Calculated properties

Task: estimate the r2SCAN+rVV10 result for the SrCaPt(1 1 0) surface in F-43m.
Answer: surface energy 0.77 J/m²

Q: What does r2SCAN give for Si: silicon with 1 B, 1 P and 1 H added, and 1 Si removed, in charge state +1, structure 32f11f?
A: The energy from the start is -1.42 eV.

Task: estimate the r2SCAN result for MnFeP4 in P2/m.
Answer: density 5.01 g/cm³ and states at Fermi level 0.30 per eV per atom

Task: estimate the r2SCAN result for LaGdAc2O6 in C2/m.
Answer: lead of parallel spins over the best other order -0.8 meV per magnetic atom

Q: What does r2SCAN+rVV10 give for SrGeTeO6 in P312?
A: The density is 5.31 g/cm³, the energy above competing phases is -54 meV/atom and the cohesive energy is 4.88 eV/atom.

Task: estimate the r2SCAN result for RhAuZn2 in P4/mmm.
Answer: formation energy -0.41 eV per atom

Task: estimate the r2SCAN+rVV10 result for half-Heusler ThPtSn.
Answer: formation energy -1.16 eV per atom

Task: estimate the r2SCAN+rVV10 result for the PbMgGe2Cl14(0001) surface in P-31c.
Answer: semilocal electron affinity 6.30 eV and semilocal ionisation energy 8.38 eV